First-principles data

## NaLi$_{5}$As$_{2}$ [P3m1]
PET-OMat-S+D3(BJ) (machine-learned potential) results
bulk modulus: 37 GPa

## YGaN$_{2}$ [R-3m]
DFT (r2SCAN) results
electron effective mass: 0.43 m_e